DFT results

Formula & System & Functional & Remark & Result \\
\hline
slab model of the orthorhombic Pca21 ZrO₂ (001) surface (free-standing, 6 cation layers) & polar axis c, with 1 HCl taken up on each face per 27 Å² cell, faces named by its polarization as cut & r²SCAN on r²SCAN+rVV10 geometries & not checked against measurements; the film left that phase as it relaxed, and what it became depends on the search & excess energy per surface area (mean of both faces, relative to the crystal and free HCl at 0 K) 0.605 J/m²; energy relative to the bulk monoclinic (P21/c) phase and free HCl at 0 K 218.0 meV per cation \\
a free-standing (111) film of 5 cation layers cut from cubic P-43m HfO2 & with 4 H2O taken up on each face per 44 Å² cell & LDA on r²SCAN+rVV10 geometries & not checked against measurements; the film left that phase as it relaxed, and what it became depends on the search & excess energy per surface area (mean of both faces, relative to the crystal and free H2O at 0 K) -0.649 J/m²; energy relative to the bulk monoclinic (P21/c) phase and free H2O at 0 K -52.0 meV per cation \\
slab model of the orthorhombic Pca21 Hf₀.₅Zr₀.₅O₂ (001) surface (free-standing, 8 cation layers) & polar axis c, Hf and Zr in alternate planes, with 2 H2O taken up on each face per 26 Å² cell, faces named by its polarization as cut & PBEsol on r²SCAN+rVV10 geometries & not checked against measurements; the film left that phase as it relaxed, and what it became depends on the search & excess energy per surface area (mean of both faces, relative to the crystal and free H2O at 0 K) -0.262 J/m²; energy relative to the bulk monoclinic (P21/c) phase and free H2O at 0 K 1.8 meV per cation \\